{"compound": "near-interface V_Si in a SiO2/Si0.5Ge0.5(001) stack (Si0.5Ge0.5 strained to Si)", "system": "2.2 Å into the Si0.5Ge0.5 from interface 1, at a site bonded to 2 Ge + 2 Si, Fermi level at the VBM of Si0.5Ge0.5, against Si", "method": "DFT (r2SCAN)", "remark": "one site in one model; not converged with the cell's size; not checked against measurements", "formation energy (charge 0) [eV]": 1.80}
{"compound": "gaseous SbO2Br", "system": "name: bromodioxoantimony", "method": "binary-encounter-Bethe (BEB) theory on Hartree-Fock orbitals with an ωB97M-V threshold", "remark": "not checked against measurements", "electron-impact ionization rate coefficient (Maxwellian electrons, kT = 5 eV) [m³/s]": 1e-14}
{"compound": "InGaZnO4 with an amorphous structure", "system": "O atom (of a hydroxyl; neighbours Ga at 1.88 Å (which has 4 O), In at 2.23 Å (6 O); H at 0.992 Å; 0.99 Å from the defect) at interstitial H (charge +1; as a hydroxyl; nearest metals Ga at 2.5 Å, Ga at 2.5 Å, In at 2.8 Å, In at 2.8 Å and Ga at 3.2 Å), 1 eV broadening, energy scale calibrated to ZnO's measured peak", "method": "LAK with a full core hole on r²SCAN geometries", "remark": "such values missed their lab check; a learned potential made the glass; includes a lasting rearrangement of the glass", "onset of the O K-edge absorption (where the cross-section reaches 0.25 Mb) [eV]": 533.41, "centroid of the O K-edge absorption (over 528 to 548 eV) [eV]": 539.64, "peak energy of the O K-edge absorption (1st of 3 peaks) [eV]": 534.6, "peak energy of the O K-edge absorption (2nd of 3 peaks) [eV]": 539.2, "peak energy of the O K-edge absorption (3rd of 3 peaks) [eV]": 545.4}
{"compound": "hydroxylated (010) surface of β-Ga2O3 with OH densities of 5.8 nm⁻² (terminal) and 5.8 nm⁻² (bridging)", "system": "C atom (in C11H25HfN3; bonded to 3 H and N; C-N 1.47 Å) of reacted HfCp(NMe2)3 (turned into C11H25HfN3 (with H2 from the slab, on O)), coverage 0.73 per nm²", "method": "r²SCAN ΔSCF on r²SCAN+rVV10 geometries", "remark": "its lab check passed, but had no case like this; other products may be lower", "core-level C 1s binding energy (from the vacuum level of the adsorbate-free surface, calibrated to one measured line) [eV]": 291.72}
{"compound": "clean Ru(0001)", "system": "band of the antisymmetric Si-C stretch of CH3 bonded to Ru and Si (one mode per cell) at the reacting site after the step SiHMe3 → SiMe3* + H*, 1.0 nm² cell", "method": "r²SCAN+rVV10", "remark": "the product may have lower forms", "mean length of the stretching bonds [Å]": 1.924, "Cartesian force constant between the bond's two atoms (along the bond) [eV/Å²]": 9.3}
{"compound": "α-quartz GeO2", "system": "Y(Ge) defect, charge 0, spin 1/2, about C1 symmetry, nucleus: Ge with 4 O at 1.73 to 1.81 Å, 1.81 Å from the atom with the most spin", "method": "DD-PBE0 on HSE06 geometries", "remark": "a lower, rearranged state exists; the isotropic part lacks core polarization", "isotropic ⁷³Ge hyperfine coupling a [MHz]": 20.7, "axial ⁷³Ge hyperfine coupling b (A∥ = a + 2b) [MHz]": 0.52}
{"compound": "amorphous oxide with a metal composition of In:Ga:Zn = 1:4:1", "system": "Zn atom (with a share of the trapped electrons; neighbours O at 1.96 and 2.06 Å; H at 2.23 Å; nearest metal Ga at 2.41 Å; 1.56 Å from the defect) at an O vacancy holding one H (charge -1; as H on metal; the missing O was bonded to 2 Ga and 1 Zn; nearest metals Zn at 1.6 Å, Ga at 1.7 Å, Ga at 1.9 Å, Ga at 3.2 Å and Ga at 3.2 Å)", "method": "DFT (r2SCAN)", "remark": "not checked against measurements; a learned potential made the glass; metals trap two of the electrons, and in HSE06 such forms are almost never as stable as charge +1; without the cell's charged background, about 0.2 eV higher per unit of positive charge; with the core hole its sign may differ", "initial-state Zn 1s binding-energy shift (relative to its element's mean in the defect-free film) [eV]": 0.97, "initial-state Zn 1s binding-energy shift (relative to the same atom without the defect) [eV]": 0.72}
{"compound": "single W adatom on the Al(111) surface whose outermost layer is one-quarter Si", "method": "r²SCAN+rVV10", "remark": "the adatom is metastable, as it's lower once it enters or rearranges the surface; the added element's arrangement is assumed", "distance to the nearest Si atom (at its lowest site) [Å]": 2.32, "height above the clean surface's outermost atom (at its lowest site) [Å]": 1.16, "magnitude of its Hirshfeld spin moment (at its lowest site) [μB]": 0.50}